Computed values

- tetragonal ordered Hf0.5Zr0.5SiO4 (I-4m2), neutral missing Si atom (site 1 of 2), relative to the pure elements, supercell of 36 atoms: PBE (remark: doubtful: it includes the strain energy of another functional's geometry) formation energy 14.29 eV
- orthorhombic silver thiophosphate (Ag3PS4) (Pmn2_1), (100) surface plane, 3.8 Å thin film: r2SCAN electron affinity 3.42 eV
- (100)-oriented tetragonal ThSbTe surface (P4/nmm), 10.9 Å thin film: PBEsol theoretical band gap 0.00 eV
- (11-20)-oriented α-sodium aluminate surface, 8.6 Å thin film: PBEsol+D3(BJ) electron affinity 1.74 eV
- orthorhombic NiAl2 (Immm): MEAM (force field) volume 13.3 Å³/atom
- (11-20)-oriented hexagonal HfTi2 surface (P-6m2), 7.0 Å thin film: PBEsol surface energy 2.18 J/m2
- (11-20)-oriented trigonal CuInSSe surface (P3m1), 6.0 Å thin film: PBEsol surface energy 0.35 J/m2
- In2AlGaO6 (R3), Zn substituting for In (site 2 of 2), 12.5% Zn: LDA (remark: doubtful: a missing or small moment may come from starting with too little spin, or none) net spin moment of the cell 0.000 μB, largest spin moment on one atom 0.000 μB